First-principles data

At the LAK on r2SCAN geometries level, an O atom (neighbours Ga at 1.87 Å (which has 4 O), In at 2.11 Å (4 O), In at 2.13 Å (5 O); 3.18 Å from the defect) at an O vacancy (charge +1; the missing O was bonded to 3 In and 1 Ga; nearest metals In at 2.0 Å, In at 2.3 Å, In at 2.5 Å, Ga at 2.7 Å and Zn at 3.5 Å) in a-InGaZnO4 at a low density of 4.75 g/cm³ (remark: not checked against measurements; a learned potential made the glass; this form is never the stable one in HSE06) shows an isotropic ¹⁷O hyperfine constant a_iso of -40.0 MHz, a smallest-magnitude principal value of the ¹⁷O hyperfine tensor of -28.1 MHz, a principal ¹⁷O hyperfine coupling constant of intermediate magnitude of -28.6 MHz and a ¹⁷O hyperfine tensor eigenvalue of greatest magnitude of -63.3 MHz. At the LAK on r2SCAN geometries level, an O atom (neighbours Ga at 1.84 Å (which has 4 O), Ga at 1.86 Å (3 O), Zn at 1.95 Å (4 O); 3.28 Å from the defect) at an O vacancy (charge +1; the missing O was bonded to 2 Ga and 1 Zn; nearest metals Ga at 1.9 Å, Zn at 2.0 Å, Ga at 2.2 Å, Ga at 3.2 Å and Ga at 3.5 Å) in amorphous Ga-Zn oxide (Ga:Zn = 2:1) (remark: not checked against measurements; a learned potential made the glass; this form is never the stable one in HSE06) shows an isotropic ¹⁷O hyperfine constant a_iso of -47.7 MHz, a smallest-magnitude principal value of the ¹⁷O hyperfine tensor of -38.9 MHz, a principal ¹⁷O hyperfine coupling constant of intermediate magnitude of -38.9 MHz and a ¹⁷O hyperfine tensor eigenvalue of greatest magnitude of -65.4 MHz. According to LAK on r2SCAN geometries, an O atom (neighbours Ga at 1.80 Å (which has 4 O), Zn at 1.94 Å (5 O), Zn at 1.95 Å (4 O); 2.33 Å from the defect) at interstitial H (charge 0; as H on metal; nearest metals Zn at 1.9 Å, Zn at 2.5 Å, Ga at 2.5 Å, Zn at 2.7 Å and Ga at 3.0 Å) in amorphous In-Ga-Zn oxide (In:Ga:Zn = 1:3:2) (remark: a learned potential made the glass; the structure isn't a minimum in HSE06; this form is never the stable one in HSE06) has an isotropic ¹⁷O hyperfine constant a_iso of -31.1 MHz, a smallest-magnitude principal value of the ¹⁷O hyperfine tensor of -10.7 MHz, a principal ¹⁷O hyperfine coupling constant of intermediate magnitude of -11.3 MHz and a ¹⁷O hyperfine tensor eigenvalue of greatest magnitude of -71.2 MHz. According to LAK on r2SCAN geometries, an O atom (neighbours Ga at 1.83 Å (which has 4 O), Ga at 1.85 Å (4 O), Ga at 1.99 Å (4 O); 2.99 Å from the defect) at an O vacancy holding one H (charge 0; as H on metal; the missing O was bonded to 3 Ga; nearest metals Ga at 1.9 Å, Ga at 2.0 Å, Ga at 2.4 Å, Ga at 3.4 Å and Ga at 3.6 Å) in amorphous form of Ga2O3 (remark: not checked against measurements; a learned potential made the glass; it may ionize in a larger cell; this form is never the stable one in HSE06) has an isotropic ¹⁷O hyperfine constant a_iso of -189 MHz, a smallest-magnitude principal value of the ¹⁷O hyperfine tensor of -183 MHz, a principal ¹⁷O hyperfine coupling constant of intermediate magnitude of -183 MHz and a ¹⁷O hyperfine tensor eigenvalue of greatest magnitude of -200 MHz. At the LAK on r2SCAN geometries level, an O atom (neighbours Ga at 1.84 Å (which has 3 O), Ga at 1.85 Å (4 O), Zn at 1.99 Å (4 O), Zn at 2.47 Å (5 O); 2.96 Å from the defect) at an O vacancy (charge +1; the missing O was bonded to 2 Ga and 1 Zn; nearest metals Ga at 1.6 Å, Ga at 1.9 Å, Zn at 2.2 Å, Zn at 3.0 Å and Zn at 3.4 Å) in Ga-Zn-O in the amorphous phase (Ga:Zn at. ratio 1:5) (remark: not checked against measurements; a learned potential made the glass; the structure isn't a minimum in HSE06; this form is never the stable one in HSE06) shows an isotropic ¹⁷O hyperfine constant a_iso of -28.9 MHz, a smallest-magnitude principal value of the ¹⁷O hyperfine tensor of -18.5 MHz, a principal ¹⁷O hyperfine coupling constant of intermediate magnitude of -19.0 MHz and a ¹⁷O hyperfine tensor eigenvalue of greatest magnitude of -49.2 MHz. At the HSE06 on r2SCAN geometries level, an O atom (neighbours Zn at 1.90 Å (which has 4 O), Zn at 1.93 Å (4 O), Zn at 2.05 Å (4 O), In at 2.30 Å (5 O); 2.5 Å from the defect) at interstitial H (charge 0; as H on metal; nearest metals Zn at 1.8 Å, In at 2.0 Å, Zn at 2.8 Å, Zn at 2.9 Å and Zn at 3.0 Å) in In-Zn-O in the amorphous phase (In:Zn at. ratio 1:5) (remark: a learned potential made the glass; the structure isn't a minimum in HSE06; this form is never the stable one in HSE06) shows an isotropic ¹⁷O hyperfine constant a_iso of -28.2 MHz, a smallest-magnitude principal value of the ¹⁷O hyperfine tensor of -15.7 MHz, a principal ¹⁷O hyperfine coupling constant of intermediate magnitude of -15.8 MHz and a ¹⁷O hyperfine tensor eigenvalue of greatest magnitude of -53.2 MHz. According to LAK on r2SCAN geometries, an O atom (neighbours Ga at 1.81 Å (which has 3 O), Ga at 1.87 Å (4 O), In at 2.25 Å (5 O); 2.86 Å from the defect) at an O vacancy (charge +1; the missing O was bonded to 2 Ga and 1 Zn; nearest metals Ga at 1.8 Å, Ga at 1.8 Å, Zn at 2.7 Å, Ga at 3.5 Å and Zn at 3.5 Å) in amorphous In-Ga-Zn-O (In:Ga:Zn = 2:3:1) (remark: not checked against measurements; a learned potential made the glass; this form is never the stable one in HSE06) has an isotropic ¹⁷O hyperfine constant a_iso of -25.4 MHz, a smallest-magnitude principal value of the ¹⁷O hyperfine tensor of -12.6 MHz, a principal ¹⁷O hyperfine coupling constant of intermediate magnitude of -12.8 MHz and a ¹⁷O hyperfine tensor eigenvalue of greatest magnitude of -51.0 MHz. At the LAK on r2SCAN geometries level, an O atom (neighbours Ga at 1.93 Å (which has 3 O), Ga at 1.93 Å (4 O), Zn at 2.00 Å (5 O), Zn at 2.12 Å (4 O); 2.09 Å from the defect) at an O vacancy (charge +1; the missing O was bonded to 2 Ga and 1 Zn; nearest metals Ga at 1.6 Å, Zn at 1.8 Å, Ga at 2.0 Å, Ga at 3.3 Å and Ga at 3.4 Å) in amorphous In-Ga-Zn oxide (In:Ga:Zn = 1:1:4) (remark: not checked against measurements; a learned potential made the glass; it may ionize in a larger cell; this form is never the stable one in HSE06) shows an isotropic ¹⁷O hyperfine constant a_iso of -71.6 MHz, a smallest-magnitude principal value of the ¹⁷O hyperfine tensor of -65.1 MHz, a principal ¹⁷O hyperfine coupling constant of intermediate magnitude of -65.2 MHz and a ¹⁷O hyperfine tensor eigenvalue of greatest magnitude of -84.6 MHz.